First-principles data

According to r2SCAN meta-GGA, BeK₄As₂ (space group R-3m) has a r2SCAN band gap without spin-orbit coupling of 1.38 eV.
At the r2SCAN+U+rVV10 shifted to the HSE06 gap level, MnB₂I₈ (space group C2/m) shows a refractive index at 589 nm for light polarized along b of 2.11, a n (λ = 589 nm, E at 17° to a) of 2.19 and a n(589 nm) at 23° from c of 2.23.
At the r2SCAN meta-GGA level, Sr2PdGaN (space group P21/m) shows an unscreened Drude plasma frequency ħω_p of 2.74 eV, a minimum principal-axis bare plasma energy ħω_p,min of 1.65 eV, a lowest bulk plasmon energy of 10.42 eV, a solar absorptance at zero transmittance of 52 %, a luminous transmittance T_lum for a 10 nm thin film of 57 % and a spectral width of the hyperbolic regime of 0.55 eV.
At the r2SCAN meta-GGA level, Sn₂MgSr₂ (space group C2/m) shows a plasma energy ħω_p of 0.86 eV, a Fermi-surface rms average of v_F of 3.30 ×10⁵ m/s, a ρλ of 239 ×10⁻¹⁶ Ω m², an ω_p,min of 0.54 eV, a maximum Drude plasma frequency of 1.04 eV and a product of resistivity and electron mean free path along the most favourable axis of 174 ×10⁻¹⁶ Ω m².
At the r2SCAN meta-GGA level, Al₂Ga₂Zn (space group Ibam) shows a ratio of absorption cross-section to particle volume for a small sphere suspended in water at wavelengths of 400 to 700 nm of 5.1 μm²/μm³ and a ratio of absorption cross-section to particle volume for a small sphere suspended in water at wavelengths of 700 to 1350 nm of 1.6 μm²/μm³.
At the r2SCAN meta-GGA level, Hf4GaC2Bi (space group P-6m2) shows a bismuth electric field gradient (V_zz) of -44.6 ×10²¹ V/m², an asymmetry parameter η of the Bi EFG tensor of 0.00, an absolute value of eQV_zz/h at the bismuth nucleus of 455 MHz and a highest Bi NQR frequency of 75.8 MHz.
At the r2SCAN+rVV10 level, C4H8ClN5 (space group P-1) shows an average electron effective mass of 2.80 mₑ.
At the r2SCAN meta-GGA level, ZnNi₂FeN (space group P4/mmm) shows an elastic constant C11 of 350 GPa, an elastic constant C12 of 127 GPa, an elastic constant C13 of 108 GPa, an elastic constant C33 of 372 GPa, an elastic constant C44 of 64.2 GPa and an elastic constant C66 of 57.7 GPa.
According to r2SCAN+rVV10 shifted to the HSE06 gap, Ba4In2O7 (space group Cmcm) has a static index of refraction (electronic only) of 1.97, a high-frequency relative permittivity of 3.86, a refractive index at 589 nm of 2.02, a zero-frequency electronic birefringence Δn(0) of 0.038, an optical birefringence at 589 nm of 0.046 and an Abbe number V_d of 20.
According to r2SCAN meta-GGA, Zr5Sb3As (space group P63/mcm) has a R at λ = 450 nm of 42 %, a R at λ = 550 nm of 47 %, a R at λ = 633 nm of 58 % and a R at λ = 650 nm of 60 %.
At the r2SCAN meta-GGA level, PdMg₈Si₂ (space group C2/m) shows a plasma energy ħω_p of 3.60 eV, a Fermi-surface rms average of v_F of 6.71 ×10⁵ m/s, a ρλ of 26.5 ×10⁻¹⁶ Ω m², an ω_p,min of 3.10 eV, a maximum Drude plasma frequency of 3.91 eV and a product of resistivity and electron mean free path along the most favourable axis of 23.3 ×10⁻¹⁶ Ω m².
According to r2SCAN meta-GGA, In₃Zn₄Ba₂Ge (space group P-4m2) has a R at λ = 450 nm of 54 %, a R at λ = 550 nm of 54 %, a R at λ = 633 nm of 56 % and a R at λ = 650 nm of 56 %.
At the r2SCAN meta-GGA level, RuCo₅Zr₆ (space group Cmmm) shows a ρλ product along the least favorable axis of 15.3 ×10⁻¹⁶ Ω m² and a transport spin polarization P_t of 21 %.
According to HSE06 hybrid DFT, Rh₅CuSe₈ (space group F-43m) has a calculated electronic band gap of 0.0 eV.
At the r2SCAN meta-GGA level, HgLaSi (space group Cmcm) shows a spectral position of the reflectivity minimum of 400 nm and a reflectance at the dip minimum of 43 %.
At the r2SCAN+U level, Np₂O₂Cl₄F (space group C2/m) shows a magnetic polarization J of 0.28 T.
According to r2SCAN meta-GGA, Li8Sm7Ge10 (space group Cmmm) has a ρλ product along the least favorable axis of 148 ×10⁻¹⁶ Ω m².
According to HSE06 hybrid DFT, In₄Cs₂O₇ (space group P-31m) has a calculated electronic band gap of 3.0 eV.
According to r2SCAN+U, BaV₂O₁₄H₂Se₄ (space group P2₁/c) has an elastic shear modulus of 26.6 GPa, a Young's modulus of 66.8 GPa, a lateral contraction ratio ν of 0.25, a ρ_calc of 4.27 g/cc, a bulk modulus of elasticity of 42.4 GPa and a Ranganathan–Ostoja-Starzewski anisotropy index of 1.1.
At the r2SCAN meta-GGA level, AlRu₂LaC (space group Cmcm) shows an absolute value of eQV_zz/h at the ruthenium nucleus of 34.4 MHz, a highest Ru NQR frequency of 9.35 MHz, an aluminum electric field gradient (V_zz) of 1.96 ×10²¹ V/m², an asymmetry parameter η of the Al EFG tensor of 0.05, an absolute value of eQV_zz/h at the aluminum nucleus of 6.94 MHz and a highest Al NQR frequency of 2.08 MHz.
According to r2SCAN+rVV10, BiLa₄Sb₂Te (space group P2/m) has a bulk modulus of 58 GPa.
According to r2SCAN meta-GGA, GaNaTeO₅ (space group C2/c) has an energy offset between the first and second valence bands of 0.24 eV.
According to r2SCAN+rVV10, GaFrSe₂ (space group C2/c) has a ΔH_f of -1.1 eV atom⁻¹.
According to r2SCAN+rVV10, C₁₄H₁₄Br₂O₂Se (space group P-1) has a ΔE_hull of 213 meV/atom, a cohesive energy per atom of 4.72 eV atom⁻¹ and a ρ_calc of 2.06 g/cc.
According to r2SCAN shifted to the HSE06 gap, Y₂CN₃I (space group Cmmm) has a refractive index n along [100] at λ = 589 nm of 2.32, a refractive index at 589 nm for light polarized along b of 2.47 and a refractive index n in the crystallographic c direction at λ = 589 nm of 2.31.
According to r2SCAN meta-GGA, PdZr₂As₂ (space group P6₃/mmc) has an imaginary dielectric function ε_2 (interband only) at 0.5 eV of 63, an imaginary dielectric function ε_2 (interband only) at 0.75 eV of 48, an imaginary dielectric function ε_2 (interband only) at 1 eV of 34, an imaginary dielectric function ε_2 (interband only) at 1.25 eV of 29, an imaginary dielectric function ε_2 (interband only) at 1.5 eV of 25 and an imaginary dielectric function ε_2 (interband only) at 2 eV of 19.
According to r2SCAN+U, Na₃CrCO₇P (space group P2₁/m) has an average Bader volume of Na of 8.5 Å³, an average Bader volume of Cr of 10.9 Å³, an average Bader volume of C of 3.5 Å³, an average Bader volume of P of 2.8 Å³ and an average Bader volume of O of 15.9 Å³.
According to r2SCAN meta-GGA, Ni₂CoFe (space group Cmmm) has an iron electric field gradient (V_zz) of -2.67 ×10²¹ V/m², an asymmetry parameter η of the Fe EFG tensor of 0.84, a cobalt electric field gradient (V_zz) of 2.63 ×10²¹ V/m², an asymmetry parameter η of the Co EFG tensor of 0.56, an absolute value of eQV_zz/h at the cobalt nucleus of 26.7 MHz and a highest Co NQR frequency of 5.53 MHz.
According to r2SCAN+rVV10, PNH₂F₂ (space group P2₁/c) has a number of 3p electrons per phosphorus atom in filled states of 1.8, an occupied P 3p band center relative to the valence band maximum of -3.80 eV, a number of 2p electrons per nitrogen atom in filled states of 4.4, an occupied N 2p band center relative to the valence band maximum of -4.59 eV, a number of 1s electrons per hydrogen atom in filled states of 0.5 and an occupied H 1s band center relative to the valence band maximum of -6.82 eV.
At the r2SCAN+U level, RuNiAgF₆ (space group P-31c) shows a bulk modulus of 58 GPa.
According to r2SCAN meta-GGA, VPtGa (space group Cmmm) has a mean imaginary dielectric constant ε₂ due to interband transitions at wavelengths of 800 to 2500 nm of 25.
At the r2SCAN meta-GGA level, SnKCsO₃ (space group C2/c) shows an electron effective mass at 3° from the c axis of 0.38 mₑ, an effective mass of electrons along the crystallographic b axis of 0.45 mₑ and an electron eff. mass (3° off the (100) normal) of 0.53 mₑ.